Simulation summary

Crystal, Case, Method, Remark, Piezoelectric charge constant d33 [pm/V], Piezoelectric charge constant d31 [pm/V], Piezoelectric charge constant d15 [pm/V], "Film piezoelectric modulus d33,f under substrate clamping, along c [pm/V]"
wurtzite AlN co-doped with Ga (16.7% of cation sites) and La (16.7% of cation sites), "zero stress, single Al32Ga8La8N48 SQS, monodomain state", HSE, the same calculation in r2SCAN+rVV10 missed its lab check, 5.5, -2.7, -6.4, 3.75
wurtzite GaN co-doped with Zn (4.17% of cation sites) and Nb (2.08% of cation sites), "zero stress, single Ga45Zn2NbN48 SQS, monodomain state", DFT-LDA, the same calculation in r2SCAN+rVV10 missed its lab check, 3.0, -1.6, -3.4, 2.20